cubic Mn3V2Si3O12 (space group Ia-3d) / r2SCAN+U / bulk modulus B 162 GPa
rhombohedral ordered GeSe0.8S0.2 (space group R3m) / r2SCAN+rVV10 / bulk modulus B 40 GPa
monoclinic K3GeTe3 (space group C2/c) / r2SCAN+rVV10 / bulk modulus B 13 GPa
monoclinic LiVSi2O6 (space group C2/c) / r2SCAN+U+rVV10 / bulk modulus B 134 GPa
orthorhombic La2TcN3 (space group Immm) / r2SCAN / bulk modulus B 161 GPa
rhombohedral NaSrBr3 (space group R-3) / r2SCAN+rVV10 / bulk modulus B 21 GPa
cubic AgI (space group F-43m) / r2SCAN / bulk modulus B 29 GPa; vs experimental value: bulk modulus = 24.3 GPa (zincblende)
rhombohedral Sr2Ca(PO4)2 (space group R-3m) / r2SCAN / bulk modulus B 101 GPa